rev-vdW-DF2 predicts that the step in which adsorbed CCHCH$_{2}$CCCH$_{2}$CH$_{2}$CHO and adsorbed O react to give adsorbed CCHCH$_{2}$CCCH$_{2}$CH$_{2}$CO and adsorbed OH on Ru(0001) (remark: not checked against measurements) has a ΔE$_{rxn}$ (species adsorbed separately) of 0.25 eV.
optB88-vdW//rev-vdW-DF2 predicts that the reaction Al(CH3)3* + MoO2Br2* → Al(CH3)3Br* + MoO2Br* on Mo(321) (remark: this method puts whole depositions too far uphill) has a ΔE$_{rxn}$ (species adsorbed separately) of 0.72 eV.